crystal; space group; system; method; result
MgCu3S2TeSe; No. 6; -; r2SCAN; formation energy -0.43 eV per atom
Sr6Pt2Au; No. 162; -1.2% biaxial strain parallel to (0001); optB88-vdW; "energy relative to the unstrained cell 1.380 meV/atom; mean in-plane stress, positive in tension -0.522 GPa"
LaVS4; I41/a; -; optPBE-vdW; electron effective mass 1.76 electron masses
Rb2CdGeTe4; No. 121; -; BLYP+D3; volume 36.7 Å³ per atom